First-principles data

| Formula | Symmetry | Functional | Current spin polarization P (majority minus minority) [%] | Minimum plasma frequency over all directions [eV] | Maximum plasma frequency over all directions [eV] | Mean ρλ [10⁻¹⁶ Ω m²] | Best-axis ρλ product [10⁻¹⁶ Ω m²] | ρ × λ (worst-case axis) [10⁻¹⁶ Ω m²] |
|---|---|---|---|---|---|---|---|---|
| Ta3ScC4 | Pm-3m, #221 | DFT (r2SCAN) | 0.0 | 6.36 | 6.36 | 10.3 | 10.3 | 10.3 |